## GeSi5C6(10-10) [P31m]
r²SCAN+rVV10 results
surface energy: 3.05 J/m2

## Ga3Ir4Ti(1 1 0) [Im-3m]
r2SCAN results
surface energy: 1.30 J/m2

## RuRh3O6(01-15) [R3]
r2SCAN results
remark: may be polar
surface energy: 1.66 J/m2

## InZnAsSe(10-14) [R3m]
r²SCAN+rVV10 results
surface energy: 0.75 J/m2

## FeCo6Ge3 [P21/m], (100) surface
r2SCAN results
surface energy: 1.37 J/m2

## CdHf(0 0 1) [P4/nmm]
r2SCAN results
surface energy: 1.02 J/m2

## ordered In0.25Al0.75Sb(1 1 0) [I-42m]
r²SCAN+rVV10 results
surface energy: 0.70 J/m2

## SnO5S(1 1 0) [C2/c]
r2SCAN results
surface energy: 0.62 J/m2

## Co8V5Ti3Li3Ge8(11-20) [R3m], no spin
r2SCAN results
remark: may be polar
surface energy: 2.32 J/m2

## Co5FeTi2(1 1 2) [P4/mmm]
r2SCAN results
surface energy: 2.29 J/m2

## TlLuO2 [R-3m], (0001) surface
r2SCAN results
surface energy: 0.04 J/m2

## infinite-layer CuCaO2(1 1 2)
r2SCAN results
surface energy: 1.11 J/m2

## GaBeZnCuS4(0 2 1) [P222_1]
r²SCAN+rVV10 results
remark: may be polar
surface energy: 0.84 J/m2

## Zr4InN3(10-11) [P6_3/mmc]
r2SCAN results
surface energy: 1.88 J/m2

## AlYSr2O5(1 4 1) [Imma]
r2SCAN results
remark: may be polar
surface energy: 1.19 J/m2

## ordered HfGa0.5Al0.5(1 0 0) [Amm2]
r2SCAN results
surface energy: 1.90 J/m2